crystal, system, method, remark, result
InGaZnO4 with an amorphous structure, "H atom (neighbours Zn at 1.71 Å (which has 3 O), In at 1.91 Å (4 O); nearest O at 2.50 and 2.57 Å) at an O vacancy holding one H (charge 0; as H on metal; the missing O was bonded to 3 In and 1 Zn; nearest metals In at 2.1 Å, Zn at 2.3 Å, In at 2.5 Å, In at 2.8 Å and Ga at 3.0 Å)", r2SCAN, a learned potential made the glass; this form is never the stable one in HSE06, N_s↑ − N_s↓ in the atom's PAW sphere 0.001 electrons
amorphous SiO2 with 4.1 OH per nm², "etch step (*O)SiF3 + CF2(g) → SiF3-CF2-*O (CF2 inserting into the Si-O back bond; once the site has reacted with 2 HF), at a site where one Si atom starts bonded to F at 1.56, F at 1.57, F at 1.57, O at 1.60 Å, 1.45 nm² cell", transition-state theory on rev-vdW-DF2//r2SCAN+rVV10, "r2SCAN+rVV10 missed its lab check on barriers; one patch of a glass that a learned potential made; one site of one small amorphous model; the surface is metastable, as it has a lower form", "common logarithm of the reaction frequency per free site in s⁻¹ at 25 °C, gas supplied at 1 Torr -5.1; common logarithm of the reaction frequency per free site in s⁻¹ at 250 °C, gas supplied at 1 Torr -2.6; common logarithm of the reaction frequency per free site in s⁻¹ at 600 °C, gas supplied at 1 Torr -1.2; log10 of the first-order rate constant in s⁻¹ for reaction of the adsorbed reactant at 25 °C -0.1; log10 of the first-order rate constant in s⁻¹ for reaction of the adsorbed reactant at 250 °C 4.5; log10 of the first-order rate constant in s⁻¹ for reaction of the adsorbed reactant at 600 °C 6.9"